First-principles data

Ba3As2O6 (P-1) by hybrid DFT (HSE06) => calculated band gap 4.6 eV